| compound | case | functional | remark | Zr 3d5/2 XPS binding energy referred to the vacuum level of the surface before adsorption and calibrated to a single measured peak [eV] |
|---|---|---|---|---|
| hydroxylated monoclinic ZrO2(-111) surface (4.5 bridging OH/nm²) | surface Zr atom (bonded to 6 O, and to O of the adsorbate; 1.7 Å below the adsorbate-free surface's top heavy atom) beside intact adsorbed iPrOH, areal coverage of 0.75 per square nanometer | HSE06 ΔSCF on r2SCAN+rVV10 geometries | its lab check passed, but had no case like this; its calibration, in a metal, may not carry over; a bond of the surface opens; less sure for a transition metal in a compound | 186.19 |